Computed values

transfer of one hydrogen atom from H2O* to the surface, leaving OH*, on Ru(0001) initially covered with 1.9 EtCp groups/nm², 1.59 nm² of surface per periodic cell by optB88-vdW//rev-vdW-DF2 (remark: the same calculation in rev-vdW-DF2 missed its lab check on clean surfaces' barriers; the clean surface's cell may differ in width) → transition-state destabilisation relative to the clean surface, both energies referenced to the gas (positive = less stable) -0.10 eV
the reaction CH3OH* + Br* → CH3O* + HBr* on Mo(110) precovered with 5.3 Br per nm², 1.12 nm² cell by RPBE//rev-vdW-DF2 → transition-state destabilisation relative to the clean surface, both energies referenced to the gas (positive = less stable) 1.08 eV